DFT results

* substitutional Ru on Si sites at the (103)[010] symmetric tilt grain boundary of C11b-WSi2, solute concentration at the boundary of 1 atom/1.00 nm²: RPBE (remark: not checked against measurements; the solute relaxes over 1 Å off that site) energy change on moving the solute from a substitutional site in bulk WSi2 to the most stable segregation site -1.76 eV